Calculated properties

Formula	Space group	Case	Theory	Remark	²⁹Si a_iso [MHz]	²⁹Si anisotropic hyperfine parameter b (with A∥ = a + 2b) [MHz]
beta-Si3N4	P63/m	interstitial O, charge -1, spin 1/2, about Cs symmetry, nucleus: Si with 4 N at 1.72 to 1.74 Å, 2.82 Å from the atom with the most spin, mean of 2 alike	DD-PBE0 on HSE06 geometries	this charge is never the stable one; the isotropic part lacks core polarization	2.46	-0.82